DFT results

β-carborundum, Ru dopant on a Si site, 3C polytype, charge +1, spin 1/2, about D2d symmetry, nucleus: Si with 4 C at 1.88 to 1.89 Å, 6.17 Å from the atom with the most spin, mean of 4 alike
functional: DD-PBE0 on HSE06 geometries
remark: the isotropic part lacks core polarization
²⁹Si isotropic hyperfine coupling constant: -1.76 MHz
anisotropic HF interaction constant b for ²⁹Si (defined by A∥ = a + 2b): -0.37 MHz

low quartz (silicon dioxide), pair made of a Ga dopant on a Si site and interstitial Li, charge +1, spin 1/2, about C1 symmetry, nucleus: Si with 4 O at 1.60 to 1.64 Å, 3.8 Å from the atom with the most spin
functional: HSE06
remark: HSE06, which gave the structure, may spread the hole too far; the isotropic part lacks core polarization
²⁹Si isotropic hyperfine coupling constant: 3.79 MHz
anisotropic HF interaction constant b for ²⁹Si (defined by A∥ = a + 2b): -0.43 MHz

elemental silicon, pair made of Ge on a lattice site and interstitial Cu, charge 0, spin 1/2, about C2v symmetry, nucleus: Si with 4 Si at 2.35 Å, 4.77 Å from the atom with the most spin, mean of 2 alike
functional: DD-PBE0 on HSE06 geometries
remark: probably depends on the cell's size; the isotropic part lacks core polarization
²⁹Si isotropic hyperfine coupling constant: -66.0 MHz
anisotropic HF interaction constant b for ²⁹Si (defined by A∥ = a + 2b): -2.30 MHz